DFT results

We ran rev-vdW-DF2 on Si2H6 adsorbed on Si/Ti-terminated Ti5Si3(0001) (remark: the program warned about an electronic state) and found that its shortest bond from adsorbate Si to surface Ti is 2.60 Å, its shortest bond from adsorbate H to surface Ti is 1.86 Å, its longest Si-H bond length within the adsorbate is 1.66 Å and its Si-Si bond length within the adsorbate is 2.35 Å.